Computed values

Crystal & Symmetry & Method & Result \\
\hline
MgTa$_3$Ru$_4$ & I4/mmm & r2SCAN meta-GGA & field gradient Vzz (Mg) 0.05 ×10²¹ V/m²; field gradient's asymmetry (Mg) 0.00; quadrupole coupling size (Mg) 0.254 MHz; highest NQR line (Mg) 0.076 MHz; field gradient Vzz (Ru) 0.21 ×10²¹ V/m²; field gradient's asymmetry (Ru) 0.94 \\
ordered TiGe$_{0.5}$Si$_{0.5}$ & P2$_1$/m & r2SCAN meta-GGA & formation energy -0.7 eV/atom \\